| formula | system | theory | remark | result |
|---|---|---|---|---|
| a-SiC:H with 42 at.% H (modeled as Si40C44H60) | one CO molecule, at the critical doorway of a single cell, a ring made of 9 Si and 9 C, centred 1.53 Å from the nearest atom in the unperturbed glass structure, closest approach (C–H) of 1.86 Å | r2SCAN on r2SCAN+rVV10 geometries | not checked against measurements; the glass is a bond-switching model; for the intact gas, which may also react with the glass; a lower path may be missing | permeation energy barrier ΔE_perm (top of the easiest pathway through the glass, with the free gas as zero) 2.15 eV; energy barrier for diffusion along the easiest path through the glass (highest point minus lowest-energy site) 1.87 eV |
| amorphous organosilica (SiCOH) with a quarter of its siloxane linkages replaced by Si-CH2-Si (represented by Si32C16O48H32) | one Kr atom, at the bottleneck of one simulation cell, in a ring of 10 Si, 3 C and 7 O atoms, centered 1.6 Å from the nearest atom of the unperturbed glass, shortest contact Kr–H 2.42 Å | r2SCAN on r2SCAN+rVV10 geometries | not checked against measurements; the glass is a bond-switching model | permeation energy barrier ΔE_perm (top of the easiest pathway through the glass, with the free gas as zero) 1.74 eV; energy barrier for diffusion along the easiest path through the glass (highest point minus lowest-energy site) 1.81 eV |
| densified form of amorphous SiO2 | one triplet O2 molecule, bottleneck aperture in one simulation box, ringed by 7 Si and 7 O atoms, centered 1.87 Å from the closest atom of the empty glass, 2.36 Å O-to-O closest contact | PBE0-D3(BJ) on r2SCAN+rVV10 geometries | not checked against measurements; the glass is a bond-switching model; the search can miss sites where the gas takes an electron or reacts | permeation energy barrier ΔE_perm (top of the easiest pathway through the glass, with the free gas as zero) 2.15 eV; energy barrier for diffusion along the easiest path through the glass (highest point minus lowest-energy site) 1.91 eV |
| Si3N4 with an amorphous structure | one He atom, diffusion bottleneck of a single cell, in an Si4N4 ring, centered 1.85 Å from the closest atom of the guest-free glass, closest contact d(He–N) = 2.02 Å | r2SCAN on r2SCAN+rVV10 geometries | not checked against measurements; a learned potential made the glass | permeation energy barrier ΔE_perm (top of the easiest pathway through the glass, with the free gas as zero) 2.55 eV; energy barrier for diffusion along the easiest path through the glass (highest point minus lowest-energy site) 2.31 eV |
| amorphous Si28B6P4O75 (BPSG, 3 B : 2 P : 14 Si) | one Ne atom, at the limiting constriction of one cell, ringed by 4 Si, 1 B, 2 P and 7 O atoms, centre 2.02 Å from the nearest atom of the unperturbed matrix, nearest contact Ne–O at 2.41 Å | r2SCAN on r2SCAN+rVV10 geometries | not checked against measurements; the glass is a bond-switching model; the top is approximate, as no saddle converged | permeation energy barrier ΔE_perm (top of the easiest pathway through the glass, with the free gas as zero) 0.60 eV; energy barrier for diffusion along the easiest path through the glass (highest point minus lowest-energy site) 0.67 eV |
| phosphosilicate glass with one P to eight Si (modelled as Si32P4O74) | one Cl2 molecule, at one cell's bottleneck, centred 1.71 Å from the nearest atom of the undisturbed glass, closest contact Cl to O 2.73 Å | PBE0-D3(BJ) on r2SCAN+rVV10 geometries | not checked against measurements; the glass is a bond-switching model; the gas only turns or shifts at the saddle | permeation energy barrier ΔE_perm (top of the easiest pathway through the glass, with the free gas as zero) 1.78 eV; energy barrier for diffusion along the easiest path through the glass (highest point minus lowest-energy site) 2.34 eV |
| amorphous SiBCN network in which 8% of the atoms are hydrogen (simulation cell Si28B24N54C8H10) | one H2 molecule | PBE0-D3(BJ) on r2SCAN+rVV10 geometries | not checked against measurements; the glass is a bond-switching model; for the intact gas, which may also react with the glass | permeation energy barrier ΔE_perm (top of the easiest pathway through the glass, with the free gas as zero), median value for 5 cells 0.27 eV; 5-cell median of the bottleneck energy on the easiest diffusion path through the glass, relative to the most stable site 0.46 eV |
| amorphous SiN:H network in which H makes up 20% of the atoms (Si44N62H26 cell) | one triplet O2 molecule, at the bottleneck found in one amorphous cell, encircled by 7 Si and 7 N atoms, centered 1.92 Å from the closest unperturbed network atom, O and H making the closest contact at 2.18 Å | r2SCAN+rVV10 | not checked against measurements; the glass is a bond-switching model; the search can miss sites where the gas takes an electron or reacts; for the intact gas, which may also react with the glass; the gas is partly an ion, which semilocal DFT favours | permeation energy barrier ΔE_perm (top of the easiest pathway through the glass, with the free gas as zero) 2.17 eV; energy barrier for diffusion along the easiest path through the glass (highest point minus lowest-energy site) 2.02 eV; ZPE correction to the permeation barrier 0.05 eV |